Computed values

compound; symmetry; functional; result
Ba2P2TeO9; P-1; r2SCAN + spin-orbit coupling; "valence spin splitting 0.00 meV; valence spin splitting coefficient α 0.00 eV Å; conduction spin splitting 0.00 meV; conduction spin splitting coefficient α 0.00 eV Å"
Y9C4OI8; Pmmn; r2SCAN+rVV10; "electrons per atom (filled shells, Y 4d) 1.7; band centre from the Fermi level (filled shells, Y 4d) -3.16 eV; electrons per atom (filled shells, C 2p) 3.4; band centre from the Fermi level (filled shells, C 2p) -2.01 eV; electrons per atom (filled shells, O 2p) 4.8; band centre from the Fermi level (filled shells, O 2p) -5.90 eV"